According to r2SCAN meta-GGA, tetragonal VMo3 [#123] has a product of resistivity and electron mean free path in the ab plane of 8.010 10⁻¹⁶ Ω m² and a c-axis resistivity–mean free path product of 8.330 10⁻¹⁶ Ω m².